Calculated properties

A substitutional Pt dopant next to a substitutional Se dopant in diamond cubic Si (Fd-3m) (net magnetization 1 μB (q = +1), 2 μB (q = 0)) was studied in r2SCAN meta-GGA (remark: the spin is unsure; such values missed their lab check), where its emission width at 0 K (electron capture at charge +1) equals 0.09 eV and its emission width at 0 K (hole capture at charge 0) equals 0.07 eV.

An F atom (in F5W; bonded to W; accepting an H bond from N) of reacted WF6 (split into F5H2NW (with NH2 from the slab, on N) and F (on Al)) on (NH2 + H)/AlN(10-10) (one Al-NH2 bond per top Al, one N-H bond per top N) (surface coverage 1.08 nm⁻²) was studied in r2SCAN ΔSCF on r2SCAN+rVV10 geometries (remark: not checked against measurements; other products may be lower), where its core-level F 1s binding-energy shift (relative to F bonded to W in gaseous WF6) equals -3.66 eV, its initial-state part of the F 1s shift (relative to F bonded to W in gaseous WF6) equals -2.23 eV and its final-state (screening) part of the F 1s shift (relative to F bonded to W in gaseous WF6) equals -1.43 eV.

Within harmonic transition-state theory on rev-vdW-DF2, the reaction C2* → 2 C* on Al/Co-terminated CoAl(110) precovered with 14.3 Al per nm² (A = 0.91 nm²) (remark: this method missed its lab check on clean surfaces' barriers; an adsorbed state may be short-lived; the barrier may be too high, as the path starts above the reactants' lowest state; the surface itself rearranges) is found to have a log10 of the forward rate constant in s⁻¹ (200 °C) of 2.9, a log10 of the forward rate constant in s⁻¹ (300 °C) of 4.6 and a log10 of the forward rate constant in s⁻¹ (400 °C) of 5.9.

the reaction RhCl(CO)2* → RhCl(CO)* + CO* on Si-terminated MnP-type RhSi(011) (axes b < a < c) precovered with 12.6 H per nm² (A = 1.58 nm²) was studied in rev-vdW-DF2 (remark: the barrier may be too high, as the path starts above the reactants' lowest state; the saddle has no imaginary mode on a rigid slab; the layer rearranges into a higher form than its reference, and a lower one may exist), where its Rh-C distance in the transition state (breaking bond) equals 2.82 Å, its net Bader charge on the adsorbate in the transition state equals -1.19 e and its zero-point correction to the forward barrier equals -0.02 eV.

An O atom (bonded to 1 In and 3 Zn; 3.14 Å from the defect) at an O vacancy with one H 2.3 Å away (charge -1; as H on metal; the missing O was bonded to 1 In and 3 Zn; the metals nearest to the vacant site are In at 1.9 Å, Zn at 2.0 Å, Zn at 2.2 Å, Zn at 2.2 Å and In at 3.0 Å) in amorphous indium-zinc oxide (1:1 In:Zn) was studied in r2SCAN meta-GGA (remark: such values missed their lab check; a learned potential made the glass; it may ionize in a larger cell; metals trap two of the electrons, and in HSE06 such forms are almost never as stable as charge +1), where its quadrupole coupling C_Q of ¹⁷O equals -1.97 MHz and its field-gradient asymmetry η equals 0.69.

Within rev-vdW-DF2, the reaction Co(CH3CH(CH2)NC(CH3)NCH(CH3)CH3)* → Co* + CH3CH(CH2)NC(CH3)NCH(CH3)CH3* on Co/Si-terminated CoSi(100) precovered with 15.4 Si per nm² (A = 1.56 nm²) (remark: this method puts whole depositions too far uphill; the surface itself rearranges; the layer rearranges into a higher form than its reference, and a lower one may exist; the layer rearranges into a lower form than its reference; an adsorbed state may be short-lived; the layer is metastable) is found to have a reaction energy (each species adsorbed separately) of -0.53 eV.

the clean hexagonal La2O3(0001) surface after substitution of 5.8 O nm⁻² by 2 F each (cell area 1.20 nm²) was studied in r2SCAN+rVV10 (remark: a rebuilt layer, which a real surface needn't reach; the slab may be too thin), where its mean Bader charge before the modification (surface La bonded to 3 F of the added atoms) equals 2.09 e, its mean Bader charge after the modification (surface La bonded to 3 F of the added atoms) equals 2.17 e, its mean length of the intact back bonds to O before the modification (surface La bonded to 3 F of the added atoms) equals 2.594 Å and its mean length of the intact back bonds to O after the modification (surface La bonded to 3 F of the added atoms) equals 2.390 Å.

Within HSE06 hybrid DFT, Sr at the Ga position in monoclinic Ga2O3 (charge +2, spin 3/2, on the Ga site with 6 O at a mean 2.00 Å, about Cs symmetry, nucleus: Ga with 4 O at 1.83 to 1.92 Å, 4.67 Å from the atom with the most spin, mean of 2 alike) (remark: a lower, rearranged state exists; a state with opposed spins is lower; the ground state is unsure) is found to have a net spin on the atom (in its Voronoi cell) of -0.004 electrons, a net s spin on the atom (in its PAW sphere) of -0.003 electrons, a net p spin on the atom (in its PAW sphere) of -0.004 electrons and a net d spin on the atom (in its PAW sphere) of 0.002 electrons.